Calculated properties

| crystal | space group | case | functional | ionisation energy [eV] |
|---|---|---|---|---|
| V₃Se₄ | C2/m, monoclinic | (201̄) face | r2SCAN meta-GGA | 5.05 |
| CuMgInTe₃ | I4̄2d, tetragonal | (110) face | r2SCAN+rVV10 | 5.12 |